Al2Ir4SrSi2 in P4/mmm | PBEsol | atomic volume 16 Å3/atom
NiIr3Zn4 in Im-3m, (211) surface | r2SCAN | surface formation energy 2.1 J m⁻²
Sc5Si4 in Pnma | r2SCAN (remark: the magnetic order is undecided) | net spin moment 0.1 μB/atom
AuTi in P4/mmm | r2SCAN | net spin moment 0.0 μB/atom